Sc2AsTe (space group R-3m, no. 166) by r2SCAN+rVV10 => bulk modulus 81 GPa
Ba3IrN3 (space group P63/m, no. 176) by DFT-r2SCAN => bulk modulus 57 GPa
scandium niobate (space group Cmcm, no. 63) by DFT-r2SCAN => bulk modulus 173 GPa
Cu3Co3Te2O12 (space group R-3, no. 148) by r2SCAN+U => bulk modulus 163 GPa
Dy2Fe3Ni (space group R-3m, no. 166) by DFT-r2SCAN => bulk modulus 100 GPa
cesium nitrate (space group Pmmn, no. 59) by DFT-r2SCAN => bulk modulus 20 GPa [measured: CsNO3 (P31): bulk modulus 19.2 GPa]
InAsSe (space group C2/m, no. 12) by r2SCAN+rVV10 => bulk modulus 31 GPa
Ta7Mo (space group Cmmm) by r2SCAN+rVV10 => bulk modulus 214 GPa
cesium silver bismuth chloride double perovskite by r2SCAN+rVV10 => bulk modulus 32 GPa
nickel tellurite (space group R-3, no. 148) by r2SCAN+U => bulk modulus 29 GPa
LaFeRhGe2 (space group I-4m2, no. 119) by DFT-r2SCAN => bulk modulus 111 GPa
Bi2O2(SO3) (space group P1, no. 1) by DFT-r2SCAN => bulk modulus 49 GPa